DFT results

transition-state theory on PBE0-D3(BJ) on r2SCAN+rVV10 geometries run on densified amorphous SiO2, one NO molecule (remark: not checked against measurements; the glass is a bond-switching model; the search can miss sites where the gas takes an electron or reacts; uncertain by an order of magnitude or more; a real film may be far more permeable; in some cells a lower path may be missing) finished: log10 of the permeability coefficient in mol/(m·s·Pa) at infinite dilution and 25 °C, median over 5 simulation cells = -45.8, log10 of the permeability coefficient in mol/(m·s·Pa) at infinite dilution and 200 °C, median over 5 simulation cells = -34.7, log10 of the permeability coefficient in mol/(m·s·Pa) at infinite dilution and 400 °C, median over 5 simulation cells = -29.0, log10 of the permeability coefficient in mol/(m·s·Pa) at infinite dilution and 900 °C, median over 5 simulation cells = -23.1